DFT results

Within r2SCAN, an N vacancy near the interface of Al2O3 on Al0.25Ga0.75N(0001) (6.1 Å into the Al0.25Ga0.75N from interface 2, the N face, (000-1), of Al0.25Ga0.75N against Al2O3, at a site bonded to 1 Al + 3 Ga) (remark: one site in one model; a metastable level in HSE06; the same calculation in HSE06 missed its lab check) is found to have a transition level above valence band of Al0.25Ga0.75N (+3/+2) of 0.01 eV and a transition level above valence band of Al0.25Ga0.75N (+2/+1) of 0.02 eV.
H_i near the Si3N4/Al0.25Ga0.75N interfaces (polar faces of Al0.25Ga0.75N) (1.2 Å into the Al0.25Ga0.75N from interface 1, the metal face, (0001), of Al0.25Ga0.75N against Si3N4, bonded to 1 N at charge +1, bonded to 2 Al + 1 Ga at charge -1) was studied in r2SCAN (remark: one site in one model; one charge is only metastable; the H stays a proton, with its electrons on the stack's own atoms; the same calculation in HSE06 missed its lab check), where its transition level above valence band of Al0.25Ga0.75N (+1/0) equals 3.04 eV.